When CdLi₂SiS₄ (#121) is calculated with DFT (LDA) (remark: doubtful: it includes the strain energy of another functional's geometry), the ΔEf is -1.1 eV atom⁻¹. We ran MACE-MPA-0 (machine-learned potential) on BaYCuS3 (Cmcm) and found that its ΔEf is -1.7 eV atom⁻¹. We ran DFT-PBEsol on Cs4RbKP2 (P-6m2) and found that its ΔEf is -0.2 eV atom⁻¹. We ran DFT (r2SCAN) on GaCoAu₄ (#65) and found that its ΔEf is 0.0 eV atom⁻¹. We ran MACE-MPA-0 (machine-learned potential) on Cu4FeAl5 (P4/mmm) and found that its ΔEf is -0.2 eV atom⁻¹. When Ag₃Mo₄O₁₂ (#204) is calculated with hybrid DFT (HSE06) (remark: doubtful: it includes the strain energy of another functional's geometry), the ΔEf is -1.5 eV atom⁻¹. When PtSn₂S₄Se₂ (#12) is calculated with r2SCAN+rVV10 (remark: doubtful: it includes the strain energy of another functional's geometry), the ΔEf is -0.5 eV atom⁻¹. We ran r2SCAN+rVV10 on CdSn₃S₄ (#215) and found that its ΔEf is -0.3 eV atom⁻¹. We ran SevenNet-0 (machine-learned potential) on AlBN₂ (#12) (remark: doubtful: it includes the strain energy of another functional's geometry) and found that its ΔEf is -0.9 eV atom⁻¹. We ran DFT-PBEsol on Ni₃Pt₂CoSi₆ (#99) and found that its ΔEf is -0.6 eV atom⁻¹. When Cu₂Ta₂C (#166) is calculated with DFT (r2SCAN), the ΔEf is -0.2 eV atom⁻¹. When CoMn₃Hf₂ (#166) is calculated with DFT (LDA) (remark: doubtful), the ΔEf is -0.3 eV atom⁻¹. We ran PET-OMat-S (machine-learned potential) on Al₂Ni₃Y (#65) and found that its ΔEf is -0.6 eV atom⁻¹. We ran PET-OMat-S (machine-learned potential) on Ta2W3Mo4 (P-3m1) and found that its ΔEf is -0.1 eV atom⁻¹. When RbMnCl₃ (rubidium manganese trichloride) (#221) is calculated with DFT (LDA) (remark: doubtful: it includes the strain energy of another functional's geometry), the ΔEf is -1.5 eV atom⁻¹. As measured, RbMnCl3 (hexagonal, hexagonal BaTiO3 type, P63/mmc) has a formation enthalpy of -224.7 kcal/mol (298 K, solution calorimetry). When CdCu₂GeS₂Se₂ (#5) is calculated with MACE-MPA-0 (machine-learned potential), the ΔEf is -0.4 eV atom⁻¹. We ran MACE-MPA-0 (machine-learned potential) on α-ThSi2-type lanthanum disilicide and found that its ΔEf is -0.7 eV atom⁻¹. In the lab, it shows a formation enthalpy of -183 kJ/mol (298 K). We ran RPA@PBEsol on Fe₂CoSi (#225) (remark: doubtful: it includes the strain energy of another functional's geometry) and found that its ΔEf is -0.2 eV atom⁻¹. We ran PET-OMat-S (machine-learned potential) on Y4ScP5 (I4/m) and found that its ΔEf is -1.6 eV atom⁻¹. We ran DFT (r2SCAN) on Al₈Ni₄CuCo (#10) and found that its ΔEf is -0.6 eV atom⁻¹. We ran DFT (r2SCAN) on PrSCl (#129) and found that its ΔEf is -2.6 eV atom⁻¹. We ran DFT-PBEsol on TiYNO₂ (#24) and found that its ΔEf is -2.8 eV atom⁻¹. We ran DFT-PBEsol on ordered Ge₀.₆Sn₀.₄Se₀.₂Te₀.₈ (#8) (remark: doubtful: it relaxed to a cell whose proportions differ from the given one's by over 8%) and found that its ΔEf is -0.2 eV atom⁻¹. We ran hybrid DFT (HSE06) on Sc₃LaAs₄S₄ (#6) and found that its ΔEf is -1.5 eV atom⁻¹.